Simulation summary

Calculations on ZnP2 (space group R3m) (+0.5% (11-20) biaxial strain) with r²SCAN yield a density of states within about 0.2 eV of the Fermi energy of 0.307 states/eV per atom, an average Fermi velocity of 9.706 10⁵ m/s, an energy relative to the unstrained structure of 0.357 meV per atom and a mean biaxial stress (tension positive) of 0.780 GPa.
Calculations on Y3Ni2MnAl3 (space group P-62m) (-2.25% biaxial strain in the (0001) plane, other dimensions held) with MS-B86bl yield a density of states within about 0.2 eV of the Fermi energy of 0.641 states/eV per atom, a spin polarization near E_F of 17.98 % and a largest on-site spin moment of 2.923 Bohr magnetons.
Calculations on UIr2Ge2 (space group I4/mmm) (+1% biaxial strain in the (001) plane) with GGA-PBEsol (remark: not the ground state) yield a density of states within about 0.2 eV of the Fermi energy of 1.833 states/eV per atom, a spin polarization near E_F of 71.51 %, a largest on-site spin moment of 1.994 Bohr magnetons, an energy relative to the unstrained structure of 3.350 meV per atom and a mean biaxial stress (tension positive) of 2.971 GPa.
Calculations on Co2ZrSi2 (space group I4/mmm) (+3% (100) biaxial strain) with HSE yield a density of states within about 0.2 eV of the Fermi energy of 0.296 states/eV per atom.
With r²SCAN, we obtain for U2OsC2 (space group I4/mmm) (+1.2% (001) biaxial strain) a density of states within about 0.2 eV of the Fermi energy of 0.817 states/eV per atom and a largest on-site spin moment of 0.900 Bohr magnetons.
Calculations on BaLi4GeSi2 (space group P4/mmm) with BEEF-vdW yield a density of states within about 0.2 eV of the Fermi energy of 0.542 states/eV per atom.
Calculations on LuSi2 (space group I41/amd) with optB88-vdW yield a density of states within about 0.2 eV of the Fermi energy of 0.335 states/eV per atom.
With r²SCAN, we obtain for Nb3C2 (space group P4/mbm) a density of states within about 0.2 eV of the Fermi energy of 0.438 states/eV per atom.
With r²SCAN, we obtain for LaCoIr (space group Imma) (at a pressure of 20 GPa) a density of states within about 0.2 eV of the Fermi energy of 0.754 states/eV per atom.
Calculations on Au4In3Sb3 (space group P3m1) (+2% equibiaxial strain in (0001), other strain components zero) with GGA-PBEsol yield a density of states within about 0.2 eV of the Fermi energy of 0.388 states/eV per atom, an energy relative to the unstrained structure of 9.955 meV per atom and a mean biaxial stress (tension positive) of 3.237 GPa.
Calculations on Mg2CdY3Cu3 (space group Amm2) (-1.5% biaxial strain in the (001) plane) with MS-PBEl yield a density of states within about 0.2 eV of the Fermi energy of 0.763 states/eV per atom.
Calculations on ZnSbAs (space group P3m1) (-4.5% (0001) biaxial strain) with GGA-PBEsol yield a density of states within about 0.2 eV of the Fermi energy of 0.381 states/eV per atom, an average Fermi velocity of 9.739 10⁵ m/s, an energy relative to the unstrained structure of 27.75 meV per atom and a mean biaxial stress (tension positive) of -4.700 GPa.
With MS2, we obtain for KCaTa2O6 (space group Fm-3m) a density of states within about 0.2 eV of the Fermi energy of 0.161 states/eV per atom.
With r²SCAN, we obtain for TaCoSi (space group Cmcm) a density of states within about 0.2 eV of the Fermi energy of 0.548 states/eV per atom, an arithmetic mean of the Voigt and Reuss shear moduli of 151.7 GPa, an isotropic Young's modulus in the Voigt–Reuss–Hill (VRH) scheme of 379.0 GPa, a structural energy difference relative to the Pnma form of 83.34 meV per atom, a Hill-averaged Poisson ratio of 0.249 and a speed of sound (longitudinal, polycrystalline) of 6.331 km/s.
With HSE, we obtain for CoFe7 (space group Fm-3m) (on the lattice of CoCu7) a density of states within about 0.2 eV of the Fermi energy of 0.634 states/eV per atom, a spin polarization near E_F of -63.08 % and a largest on-site spin moment of 3.158 Bohr magnetons.
Calculations on Ge4SiC (space group P3m1) (at a pressure of 15 GPa) with HSE yield a density of states within about 0.2 eV of the Fermi energy of 0.103 states/eV per atom.